PtTe (P6₃mc, no. 186)
functional: DFT (PBEsol)
resistivity at 300 K of a square wire 8 nm wide: 29.0 μΩ cm

indium niobate (P2/c, no. 13), (111̄) face
functional: r2SCAN meta-GGA
surface energy: 1.0 J/m2

CdSbAs (Pna2₁, no. 33), temperature: 300
functional: Boltzmann equation in r²SCAN
mean lattice thermal conductivity at 300 K by the Boltzmann equation in r2SCAN: 3.35 W/(m K)
lattice thermal conductivity in its worst direction at 300 K by the Boltzmann equation in r2SCAN: 3.13 W/(m K)
ratio of the best direction's lattice thermal conductivity to the worst's at 300 K by the Boltzmann equation in r2SCAN: 1.16
mean width of the phonons, as a share of their frequency, at 300 K by the Boltzmann equation in r2SCAN: 1.78 %
share of the lattice thermal conductivity that is tunnelling between modes at 300 K by the Boltzmann equation in r2SCAN: 1.79 %

ThLaBaTe₃ (P3m1, no. 156)
functional: r2SCAN meta-GGA
volume: 36 Å³/atom

CuRb₃O₃ (P2₁/c, no. 14)
functional: r²SCAN+U
energy of formation: -1.2 eV/atom

Nb₂CrO₆ (P4₂/mnm, no. 136)
functional: r2SCAN meta-GGA
net moment: 0.0 μB/atom

chalcopyrite BeGeAs₂, (101) face
functional: r²SCAN+rVV10
surface energy: 1.1 J/m2

ZrZnTe (P4/nmm, no. 129)
functional: r²SCAN+rVV10
bulk modulus: 79 GPa

Zr2SnGeTe2 (P4/nmm)
functional: r2SCAN meta-GGA
density: 7.49 g/cm³
energy above competing phases: 27 meV/atom
cohesive energy: 4.65 eV/atom
states at Fermi level: 0.20 per eV per atom

Zn₂Au (I4/mmm, no. 139)
functional: a learned potential, on a structure that the potential relaxed and DFT didn't
volume by a learned potential, on a structure that it relaxed and DFT didn't: 15.07 Å³ per atom
formation energy by a learned potential, on a structure that it relaxed and DFT didn't: -0.206 eV per atom
energy above rivals by a learned potential, on a structure that it relaxed and DFT didn't: 28 meV per atom

vanadium dioxyfluoride (Pbam, no. 55)
functional: r²SCAN+U
bulk modulus: 25 GPa

Be₂NOF₅ (P3, no. 143)
functional: r²SCAN+rVV10
net moment: 0.0 μB/atom

majindeite (Mo₃Mg₂O₈), temperature: 300
functional: Boltzmann equation in PET-MAD, on a structure that the potential relaxed and DFT didn't
share of the lattice thermal conductivity that is tunnelling between modes at 300 K by the Boltzmann equation in a learned potential: 2.03 %
share of the heat-carrying phonons' scattering that is by four-phonon collisions at 300 K by the Boltzmann equation in a learned potential: 3.0 %
free path beyond which half of the heat is carried at 300 K by the Boltzmann equation in a learned potential: 76.5 nm
lattice thermal conductivity along a at 300 K by the Boltzmann equation in a learned potential: 19.99 W/(m K)
lattice thermal conductivity along b at 300 K by the Boltzmann equation in a learned potential: 19.99 W/(m K)
lattice thermal conductivity along c at 300 K by the Boltzmann equation in a learned potential: 9.80 W/(m K)

Bi₈Cd₄Mg₄Li₇Na (Cm, no. 8)
functional: HSE06 hybrid DFT
remark: without spin-orbit coupling
theoretical band gap: 0.2 eV

potassium cuprate(III) (Cmcm, no. 63), temperature: 300
functional: HSE06 hybrid DFT
lattice thermal conductivity along c at 300 K by the Boltzmann equation in HSE06: 14.94 W/(m K)

Cu₂YCa₂Si₂S (R3̄m, no. 166)
functional: r2SCAN meta-GGA
volume: 20 Å³/atom

Ru₂YGe₂ (I4/mmm, no. 139)
functional: r2SCAN meta-GGA
density: 8.21 g/cm³
energy above competing phases: -91 meV/atom
cohesive energy: 5.60 eV/atom
states at Fermi level: 0.44 per eV per atom

GaAuSe₂ (Ibam, no. 72)
functional: r²SCAN+rVV10
net moment: 0.0 μB/atom

Si17C18 (R3)
functional: r2SCAN meta-GGA
density: 3.23 g/cm³
energy above competing phases: 46 meV/atom
cohesive energy: 6.43 eV/atom

TiCuGdLaO₆ (P1̄, no. 2)
functional: r²SCAN+U
energy of formation: -3.1 eV/atom

BeHfN2 (R-3m), (01-12) surface
functional: r2SCAN meta-GGA
surface energy: 1.1 J/m2

MgHgSe2 (I-42d), temperature: 300
functional: HSE06 hybrid DFT
lattice thermal conductivity along c at 300 K by the Boltzmann equation in HSE06: 1.32 W/(m K)

LiAlS2 (I-42d)
functional: evGW0
theoretical band gap: 5.8 eV

NiPbLi₂O₄ (P2/c, no. 13), temperature: 300
functional: Boltzmann equation in PET-OMat, on a structure that the potential relaxed and DFT didn't
mean width of the phonons, as a share of their frequency, at 300 K by the Boltzmann equation in a learned potential: 9.51 %